{"formula": "NiCu3Pt3Co", "sg": "C2, no. 5", "xc": "HSE06", "mean density of states in a window of roughly ±0.4 eV centred on EF [states/eV per atom]": 0.277, "spin polarization P close to the Fermi level [%]": -21.78, "highest spin magnetic moment among all atomic sites [μB]": 2.502}
{"formula": "AuCo2V2", "sg": "P4/mbm, no. 127", "case": "neutral Co-on-Au antisite, 30-atom cell", "xc": "r2SCAN", "remark": "doubtful: the cells may be in different spin or electronic states, so their differences needn't come from the stated change", "mean density of states in a window of roughly ±0.4 eV centred on EF [states/eV per atom]": 0.811, "spin polarization P close to the Fermi level [%]": -0.39, "net spin magnetisation per cell [μB]": 0.857, "highest spin magnetic moment among all atomic sites [μB]": 1.765}
{"formula": "Al3Rh", "sg": "P42/mnm, no. 136", "case": "Fe-on-Rh substitution, 1 in 8", "xc": "PBEsol", "mean density of states in a window of roughly ±0.4 eV centred on EF [states/eV per atom]": 0.288}
{"formula": "Sc5Si3", "sg": "P63/mcm", "case": "Cd substituting for Sc (15-fold site), 1 in 20", "xc": "r2SCAN", "mean density of states in a window of roughly ±0.4 eV centred on EF [states/eV per atom]": 0.589}
{"formula": "Zr2AuAg", "sg": "I4/mmm", "case": "Pt substituting for Au, 1 in 8", "xc": "r2SCAN+D3(BJ)+SOC", "mean density of states in a window of roughly ±0.4 eV centred on EF [states/eV per atom]": 0.921}
{"formula": "Sr2NiCuSb2", "sg": "P-6m2", "case": "neutral Ni vacancy, 24-atom cell", "xc": "HSE12s", "remark": "doubtful", "mean density of states in a window of roughly ±0.4 eV centred on EF [states/eV per atom]": 0.227}
{"formula": "B2 RuSi", "case": "In-on-Si substitution, 1 in 16", "xc": "HSE06", "mean density of states in a window of roughly ±0.4 eV centred on EF [states/eV per atom]": 0.102}
{"formula": "Au", "sg": "Im-3m, no. 229", "case": "substitutional Co atom, 1 in 32", "xc": "r2SCAN", "mean density of states in a window of roughly ±0.4 eV centred on EF [states/eV per atom]": 0.291, "spin polarization P close to the Fermi level [%]": -10.36, "highest spin magnetic moment among all atomic sites [μB]": 2.153}
{"formula": "NiAl8", "sg": "I4/mmm", "case": "Ga substituting for Al (next to 11 Al and 1 Ni), 1 in 24", "xc": "HSE06", "mean density of states in a window of roughly ±0.4 eV centred on EF [states/eV per atom]": 0.331}
{"formula": "PdCo8S8", "sg": "I4/mmm, no. 139", "xc": "BEEF-vdW", "mean density of states in a window of roughly ±0.4 eV centred on EF [states/eV per atom]": 0.517}
{"formula": "SnCu5", "sg": "F-43m, no. 216", "xc": "PBEsol", "mean density of states in a window of roughly ±0.4 eV centred on EF [states/eV per atom]": 0.387}
{"formula": "CuIr3Hf4", "sg": "Pmm2, no. 25", "xc": "TASK", "mean density of states in a window of roughly ±0.4 eV centred on EF [states/eV per atom]": 0.529}
{"formula": "MoVS3Se", "case": "I substituting for S (site 2 of 3) in a sheet, 8.33% I", "xc": "MGGAC", "mean density of states in a window of roughly ±0.4 eV centred on EF [states/eV per atom]": 0.433}
{"formula": "Mo5V3", "sg": "P4/mmm, no. 123", "xc": "r2SCAN", "mean density of states in a window of roughly ±0.4 eV centred on EF [states/eV per atom]": 0.592}
{"formula": "PtScMg", "sg": "Pnma, no. 62", "xc": "v2-sregTM", "mean density of states in a window of roughly ±0.4 eV centred on EF [states/eV per atom]": 0.625}
{"formula": "Al2Fe", "sg": "Fd-3m, no. 227", "xc": "HSE06", "mean density of states in a window of roughly ±0.4 eV centred on EF [states/eV per atom]": 0.307}